RbZn4P3 [#123] was studied in QSGW with the vertex, where its fundamental gap from vertex-corrected quasiparticle self-consistent GW equals 1.26 eV and its minimum direct band gap from QSGW with vertex corrections equals 1.26 eV. ordered Mg0.5Hg0.25Zn0.25S [#121] was studied in QSGW with the vertex, where its fundamental gap from vertex-corrected quasiparticle self-consistent GW equals 3.49 eV and its minimum direct band gap from QSGW with vertex corrections equals 3.49 eV.